Simulation summary

Mg4SnPbO8 (F-43m) was studied in DFT-PBE (remark: doubtful), where its εs equals 12.

MgZn4S4O (Imm2) was studied in DFT-PBEsol, where its εs equals 9.

MgCdZn2O4 (P3m1) was studied in DFT (LDA) (remark: doubtful), where its εs equals 10.

Y4MgZnS8 (F-43m) was studied in DFT-PBEsol (remark: doubtful), where its εs equals 14.

CsRbAgInCl6 (F-43m) was studied in DFT-PBE (remark: doubtful), where its εs equals 14.

ZnHfO3 (R3c) was studied in DFT-PBEsol, where its εs equals 28.

Within DFT-r2SCAN, K2BrCl (P4/mmm) is found to have an εs of 5.

YScInN3 (Pmmm) was studied in DFT-PBEsol (remark: doubtful), where its εs equals 95.